Computed values

r2SCAN meta-GGA run on BaSrNb2O6 in Fm-3m, at 7.5 GPa finished: lowest optical phonon frequency at Γ (imaginary shown as negative) = 70.97 1/cm